Q: What does phonons at Γ and the response to a field (r2SCAN) give for monoclinic Ga2Cu2Se3S (space group C2, monoclinic)?
A: The AMSET input static dielectric constant ε0 is 11.3 and the ħω_po is 32 meV.